DFT results

MnVP2O8F2 [P-1]; r2SCAN+U; second-order elastic constant C24: -34.8 GPa; second-order elastic constant C25: -9.0 GPa; second-order elastic constant C26: 17.3 GPa; second-order elastic constant C34: -16.3 GPa; second-order elastic constant C35: 3.8 GPa; second-order elastic constant C36: 9.6 GPa
VOF [P2_1]; r2SCAN+U; second-order elastic constant C46: -3.0 GPa
RhNi2Mg8 [C2/m]; DFT (r2SCAN); second-order elastic constant C11: 114 GPa; second-order elastic constant C12: 43.2 GPa; second-order elastic constant C13: 27.8 GPa; second-order elastic constant C22: 107 GPa; second-order elastic constant C23: 43.7 GPa; second-order elastic constant C33: 144 GPa
C2H2N4O3 [P21/c]; r2SCAN+rVV10; second-order elastic constant C44: 19.1 GPa; second-order elastic constant C55: 5.3 GPa; second-order elastic constant C66: 16.5 GPa; second-order elastic constant C15: 5.0 GPa; second-order elastic constant C25: -2.5 GPa; second-order elastic constant C35: -2.3 GPa
Mo2(PO4)3 [P1]; r2SCAN+U; second-order elastic constant C24: 13.2 GPa; second-order elastic constant C25: -13.9 GPa; second-order elastic constant C26: 2.8 GPa; second-order elastic constant C34: 7.9 GPa; second-order elastic constant C35: -6.0 GPa; second-order elastic constant C36: 0.6 GPa
ZnAs [P-1]; DFT (r2SCAN); second-order elastic constant C44: 18.3 GPa; second-order elastic constant C55: 20.5 GPa; second-order elastic constant C66: 42.4 GPa; second-order elastic constant C14: 5.8 GPa; second-order elastic constant C15: 5.0 GPa; second-order elastic constant C16: 3.2 GPa
Ga7Mn5Sc [Imm2]; DFT (r2SCAN); second-order elastic constant C11: 130 GPa; second-order elastic constant C12: 36.1 GPa; second-order elastic constant C13: 37.3 GPa; second-order elastic constant C22: 139 GPa; second-order elastic constant C23: 56.0 GPa; second-order elastic constant C33: 192 GPa
Cu6Pd12Mn [R-3]; DFT (r2SCAN); second-order elastic constant C15: -23.4 GPa
Rh4NiY5 [P4/mmm]; DFT (r2SCAN); second-order elastic constant C11: 157 GPa; second-order elastic constant C12: 84.2 GPa; second-order elastic constant C13: 89.3 GPa; second-order elastic constant C33: 152 GPa; second-order elastic constant C44: 37.8 GPa; second-order elastic constant C66: 35.2 GPa
Ca2NiTeO6 [P21/c]; r2SCAN+U; second-order elastic constant C44: 94.5 GPa; second-order elastic constant C55: 75.8 GPa; second-order elastic constant C66: 64.5 GPa; second-order elastic constant C15: 3.1 GPa; second-order elastic constant C25: -3.4 GPa; second-order elastic constant C35: 7.9 GPa
In21Pd10La4 [C2/m]; DFT (r2SCAN); second-order elastic constant C44: 49.0 GPa; second-order elastic constant C55: 37.7 GPa; second-order elastic constant C66: 41.9 GPa; second-order elastic constant C15: 6.8 GPa; second-order elastic constant C25: -6.6 GPa; second-order elastic constant C35: -1.5 GPa
Nb3Mo7 [C2/m]; DFT (r2SCAN); second-order elastic constant C44: 141 GPa; second-order elastic constant C55: 100 GPa; second-order elastic constant C66: 87.4 GPa; second-order elastic constant C15: -35.8 GPa; second-order elastic constant C25: 21.0 GPa; second-order elastic constant C35: 14.8 GPa
HfMnCuSe4 [Imma]; DFT (r2SCAN); second-order elastic constant C11: 120 GPa; second-order elastic constant C12: 42.3 GPa; second-order elastic constant C13: 58.9 GPa; second-order elastic constant C22: 109 GPa; second-order elastic constant C23: 59.5 GPa; second-order elastic constant C33: 81.9 GPa
Pd2Ni2Ti2ZrAs4 [Pm]; DFT (r2SCAN); second-order elastic constant C46: 3.2 GPa
SnLaF7 [P2_1]; DFT (r2SCAN); second-order elastic constant C44: 19.4 GPa; second-order elastic constant C55: 19.6 GPa; second-order elastic constant C66: 62.6 GPa; second-order elastic constant C15: 9.9 GPa; second-order elastic constant C25: 11.7 GPa; second-order elastic constant C35: -5.2 GPa
BaCuScTe2Se [Cmcm]; r2SCAN+rVV10; second-order elastic constant C44: 31.3 GPa; second-order elastic constant C55: 27.8 GPa; second-order elastic constant C66: 37.8 GPa
Au4Pd3Ti2 [C2/m]; DFT (r2SCAN); second-order elastic constant C11: 249 GPa; second-order elastic constant C12: 151 GPa; second-order elastic constant C13: 121 GPa; second-order elastic constant C22: 229 GPa; second-order elastic constant C23: 169 GPa; second-order elastic constant C33: 240 GPa
Pt3CaSi2 [C2/m]; DFT (r2SCAN); second-order elastic constant C11: 271 GPa; second-order elastic constant C12: 117 GPa; second-order elastic constant C13: 129 GPa; second-order elastic constant C22: 228 GPa; second-order elastic constant C23: 112 GPa; second-order elastic constant C33: 212 GPa
Ga4Mg7Sr3 [C2/m]; DFT (r2SCAN); second-order elastic constant C46: -0.5 GPa
Ta3Zr3N [Fd-3m]; DFT (r2SCAN); second-order elastic constant C11: 253 GPa; second-order elastic constant C12: 114 GPa; second-order elastic constant C44: 48.2 GPa
In3LaS6 [P2_1/m]; DFT (r2SCAN); second-order elastic constant C44: 19.8 GPa; second-order elastic constant C55: 26.3 GPa; second-order elastic constant C66: 35.3 GPa; second-order elastic constant C15: 7.3 GPa; second-order elastic constant C25: 2.3 GPa; second-order elastic constant C35: 2.6 GPa
Al2PdIr2MnTi2 [P-4m2]; DFT (r2SCAN); second-order elastic constant C11: 363 GPa; second-order elastic constant C12: 118 GPa; second-order elastic constant C13: 176 GPa; second-order elastic constant C33: 303 GPa; second-order elastic constant C44: 128 GPa; second-order elastic constant C66: 78.3 GPa
Sr2Rh4InSn3 [P-4m2]; DFT (r2SCAN); second-order elastic constant C11: 134 GPa; second-order elastic constant C12: 68.3 GPa; second-order elastic constant C13: 87.6 GPa; second-order elastic constant C33: 131 GPa; second-order elastic constant C44: 31.9 GPa; second-order elastic constant C66: 35.7 GPa
Au2Ca2Ba3 [C2/m]; DFT (r2SCAN); second-order elastic constant C44: 11.7 GPa; second-order elastic constant C55: 5.3 GPa; second-order elastic constant C66: 11.0 GPa; second-order elastic constant C15: 1.5 GPa; second-order elastic constant C25: -2.0 GPa; second-order elastic constant C35: 3.8 GPa